Calculated properties

[r2SCAN] SrNaBO3 in P21/c, no. 14: energy of formation = -2.76 eV/atom